DFT results

[r2SCAN+rVV10] Cs2PbC14Bi6 (space group Pm): mass per unit volume = 5.89 g/cm^3, atomisation energy per atom = 5.62 eV atom⁻¹, DOS at E_F = 0.125 per eV per atom
[r2SCAN] Zr3Tl2C2 (space group R-3m): mass per unit volume = 9.35 g/cm^3, energy relative to competing phases = 69 meV atom⁻¹, atomisation energy per atom = 5.88 eV atom⁻¹, DOS at E_F = 0.29 per eV per atom
[r2SCAN] BaRu2As2 (space group P4/nmm): mass per unit volume = 8.12 g/cm^3, energy relative to competing phases = 295 meV atom⁻¹, atomisation energy per atom = 4.59 eV atom⁻¹, DOS at E_F = 0.49 per eV per atom
[r2SCAN] SmAg7Mn7ScF48 (space group P1): mass per unit volume = 4.43 g/cm^3, energy relative to competing phases = 28 meV atom⁻¹
[r2SCAN+rVV10] Na5Bi6Te12 (space group R-3m): mass per unit volume = 6.44 g/cm^3, energy relative to competing phases = 26 meV atom⁻¹, atomisation energy per atom = 2.78 eV atom⁻¹, DOS at E_F = 0.31 per eV per atom
[r2SCAN+rVV10] Rb2Ni9In8Ga3 (space group R-3m): mass per unit volume = 7.02 g/cm^3, energy relative to competing phases = 71 meV atom⁻¹, atomisation energy per atom = 3.68 eV atom⁻¹, DOS at E_F = 0.33 per eV per atom
[r2SCAN] wolframite-type MgWO4 (space group P2/c): mass per unit volume = 6.89 g/cm^3, energy relative to competing phases = -99 meV atom⁻¹, atomisation energy per atom = 6.16 eV atom⁻¹ [experimental value: density 6.8 g/cm³ (monoclinic)]
[r2SCAN+U] Cu3Fe4V6O24 (space group P-1): mass per unit volume = 3.99 g/cm^3, energy relative to competing phases = -2 meV atom⁻¹ [experimental value: Cu3Fe4V6O24 (lyonsite, Pnma): density 4.215 g/cm³ (single crystal, calculated from X-ray cell)]
[r2SCAN] Co2MoN3 (space group Imm2): mass per unit volume = 6.44 g/cm^3, energy relative to competing phases = 101 meV atom⁻¹, atomisation energy per atom = 5.05 eV atom⁻¹, DOS at E_F = 0.36 per eV per atom
[PBEsol] D019 trititanium aluminide: mass per unit volume = 4.39 g/cm^3, energy relative to competing phases = -45 meV atom⁻¹, DOS at E_F = 0.58 per eV per atom [experimental value: density 4.2 g/cm³]
[r2SCAN] Pb5Ga6O14 (space group Cmc21): mass per unit volume = 7.29 g/cm^3, energy relative to competing phases = 54 meV atom⁻¹, atomisation energy per atom = 4.53 eV atom⁻¹
[r2SCAN+rVV10] TlCuS (space group Pnma): mass per unit volume = 7.95 g/cm^3, energy relative to competing phases = -17 meV atom⁻¹, atomisation energy per atom = 3.54 eV atom⁻¹
[r2SCAN+rVV10] Ba7Hf4O13(O2)2 (space group C2/c): mass per unit volume = 7.54 g/cm^3, energy relative to competing phases = 6 meV atom⁻¹, atomisation energy per atom = 6.57 eV atom⁻¹
[r2SCAN+rVV10] PtSc6Cl10 (space group P-1), non-spin-polarized: mass per unit volume = 3.43 g/cm^3, atomisation energy per atom = 4.78 eV atom⁻¹
[r2SCAN] LaSi2N3Cl2 (space group R32): mass per unit volume = 3.47 g/cm^3, energy relative to competing phases = 400 meV atom⁻¹, atomisation energy per atom = 5.24 eV atom⁻¹
[r2SCAN] Tl3Ta24S16 (space group P-1): mass per unit volume = 10.69 g/cm^3, energy relative to competing phases = 37 meV atom⁻¹, atomisation energy per atom = 6.47 eV atom⁻¹, DOS at E_F = 0.19 per eV per atom
[r2SCAN+rVV10] Ti13Se8S18 (space group P-3): mass per unit volume = 3.86 g/cm^3, energy relative to competing phases = 3 meV atom⁻¹, atomisation energy per atom = 5.06 eV atom⁻¹, DOS at E_F = 0.04 per eV per atom
[r2SCAN] ZnBeO2 (space group Ia-3d): mass per unit volume = 4.07 g/cm^3, energy relative to competing phases = 138 meV atom⁻¹, atomisation energy per atom = 4.88 eV atom⁻¹
[r2SCAN] Ca2PdC6 (space group P-3m1): mass per unit volume = 3.42 g/cm^3, energy relative to competing phases = 40 meV atom⁻¹, atomisation energy per atom = 6.19 eV atom⁻¹, DOS at E_F = 0.30 per eV per atom
[r2SCAN+rVV10] NbIn (space group P4/nmm): mass per unit volume = 8.00 g/cm^3, atomisation energy per atom = 4.65 eV atom⁻¹, DOS at E_F = 0.726 per eV per atom
[r2SCANh] TlZn6Be6AuS14 (space group R3): mass per unit volume = 4.29 g/cm^3
[HSEsol] EuMgIn11Al3F24 (space group Cmmm): mass per unit volume = 4.81 g/cm^3, energy relative to competing phases = 147 meV atom⁻¹
[r2SCAN] Heusler Co2HfSn (space group Fm-3m): mass per unit volume = 11.48 g/cm^3, energy relative to competing phases = -62 meV atom⁻¹, atomisation energy per atom = 5.16 eV atom⁻¹, DOS at E_F = 0.18 per eV per atom [experimental value: density 11.56 g/cm³ (AlCu2Mn type, X-ray density)]
[r2SCAN] low cristobalite (silicon dioxide): mass per unit volume = 2.34 g/cm^3, energy relative to competing phases = 7 meV atom⁻¹, atomisation energy per atom = 6.44 eV atom⁻¹ [experimental value: density 2.3 g/cm³ (low cristobalite, 296 K), cohesive energy 6.4 eV per atom (α-cristobalite)]
[r2SCAN+rVV10] Ca8LaPt6 (space group R-3): mass per unit volume = 7.19 g/cm^3, energy relative to competing phases = 37 meV atom⁻¹, atomisation energy per atom = 4.77 eV atom⁻¹, DOS at E_F = 0.34 per eV per atom
[r2SCAN] Zn3BeAl8O16 (space group P-4m2): mass per unit volume = 4.41 g/cm^3, energy relative to competing phases = 24 meV atom⁻¹, atomisation energy per atom = 5.90 eV atom⁻¹
[r2SCAN] CaMgSe2 (space group R-3m): mass per unit volume = 3.99 g/cm^3, energy relative to competing phases = 29 meV atom⁻¹, atomisation energy per atom = 4.09 eV atom⁻¹
[r2SCAN] Rh2In3Sb (space group Fmm2): mass per unit volume = 9.37 g/cm^3, energy relative to competing phases = 57 meV atom⁻¹, atomisation energy per atom = 3.84 eV atom⁻¹, DOS at E_F = 0.39 per eV per atom
[r2SCAN+rVV10] TiNF (space group P4/mmm): mass per unit volume = 4.19 g/cm^3, energy relative to competing phases = 66 meV atom⁻¹, atomisation energy per atom = 6.04 eV atom⁻¹, DOS at E_F = 0.02 per eV per atom
[r2SCAN] Cd3Sn (space group Pm-3m): mass per unit volume = 8.09 g/cm^3, energy relative to competing phases = 95 meV atom⁻¹, atomisation energy per atom = 1.52 eV atom⁻¹, DOS at E_F = 0.43 per eV per atom
[r2SCAN] Si15O8N14 (space group Pc): mass per unit volume = 2.83 g/cm^3, energy relative to competing phases = 27 meV atom⁻¹, atomisation energy per atom = 6.13 eV atom⁻¹
[r2SCAN] Na2Ta3N4 (space group P6_3/mmc): mass per unit volume = 9.23 g/cm^3, energy relative to competing phases = 149 meV atom⁻¹, atomisation energy per atom = 5.97 eV atom⁻¹, DOS at E_F = 0.43 per eV per atom